Simulation summary

formula & symmetry & case & method & remark & result \\
\hline
amorphous In-Ga oxide (In:Ga = 1:5) & - & defect-free & LAK on r²SCAN geometries & such values missed their lab check, which had only other elements; a learned potential made the glass & mean size of the quadrupole coupling C_Q of ¹¹⁵In (mean over 8 quenched samples) 216 MHz; mean size of the quadrupole coupling C_Q of ¹¹⁵In (lowest of 8 quenched samples) 176 MHz; mean size of the quadrupole coupling C_Q of ¹¹⁵In (highest of 8 quenched samples) 241 MHz; scatter (1σ) of the mean size of the quadrupole coupling C_Q of ¹¹⁵In (over 8 quenched samples) 22 MHz \\
wurtzite GaN & P63mc, no. 186 & Cd_Ga-Mg_Ga, charge 0, spin 1, about Cs symmetry, nucleus: N with 2 Ga at 1.92 Å, 1 Mg at 2.06 Å and 1 Cd at 2.21 Å, with the most spin & HSE06 hybrid DFT & - & principal ¹⁴N hyperfine value (smallest in size) -3.24 MHz; principal ¹⁴N hyperfine value (middle in size) -6.51 MHz; principal ¹⁴N hyperfine value (largest in size) 37.6 MHz; core-polarization part of the isotropic ¹⁴N hyperfine coupling -16.0 MHz \\
reaction Ru(CH2CHCHCH2)(PhEt)* → Ru(CH2CHCHCH)(PhEt)* + H* on Ru(0001) precovered with 10.1 H per nm² & - & 1.59 nm² cell, PhEt: ethylbenzene & rev-vdW-DF2 & the search may have missed a lower arrangement of the layer & zero-point correction to the forward barrier -0.14 eV \\
substrate-free film of 6 cation layers cut parallel to (0001) from a wurtzite-type ZnO crystal (P63mc) & - & 2×2 cell, with 3 × (F⁻ added on the positive face and H⁺ added on the negative face) per 36 Å² cell & LDA on r²SCAN+rVV10 geometries & not checked against measurements; unsure, as the film's gap is nearly or fully closed in r2SCAN+rVV10; includes the effect of the field from its faces' net charge & excess energy per surface area (mean of both faces, relative to the crystal and free HF at 0 K) 0.603 J/m²; energy relative to the bulk wurtzite (P63mc) phase and free HF at 0 K 113.4 meV per cation \\